Al1 O6 Sc1 Sr1 Ti1 (space group P2_1) by r²SCAN → electronic permittivity by r2SCAN 4.67
YCrNbO$_6$ (space group P2/c) by r2SCAN+U (remark: the magnetic order is undecided) → magnetic moment 0.22 μB/atom
pentlandite nonacobalt octasulfide by r²SCAN → bulk modulus 116 GPa
thallium(I) sulfide (space group P$\bar{3}$m1), (01$\bar{1}$2) surface plane by r2SCAN+rVV10 (remark: perhaps lowered by a distortion) → surface energy 0.26 J/m2
RuO3 (space group Cmcm) by r2SCAN+rVV10 → formation energy -0.73 eV/atom
NbW$_3$O$_8$ (space group Fmmm) by r2SCAN+U → magnetic moment 0.00 μB/atom
K$_8$Pb$_2$O$_7$(O$_2$) (space group P1) by r²SCAN → computed band gap 1.49 eV
LiY$_2$TaS$_6$ (space group Pnma), without spin polarization by r2SCAN+rVV10 → formation energy -1.79 eV/atom
Cu$_4$(SO$_4$)Te (space group P$\bar{1}$) by r2SCAN+rVV10 → density 5.86 g/cm³, energy above competing phases 65 meV/atom, cohesive energy 4.06 eV/atom, states at Fermi level 0.16 per eV per atom
Zn$_5$CN$_2$ (space group C222) by r2SCAN+rVV10 → density 5.70 g/cm³, energy above competing phases 44 meV/atom, cohesive energy 3.25 eV/atom, states at Fermi level 0.11 per eV per atom
TaVGe$_2$ (space group C2/c) by r²SCAN → formation energy -0.33 eV/atom
Ga$_2$Sn$_2$O$_7$ (space group C2/m) by the learned potential PET-MAD, at its own relaxed structure and not DFT's → volume in a learned potential, at its own relaxed structure 11.21 Å³ per atom, formation energy in a learned potential, at its own relaxed structures -1.904 eV per atom, energy above rivals in a learned potential, at its own relaxed structures 60 meV per atom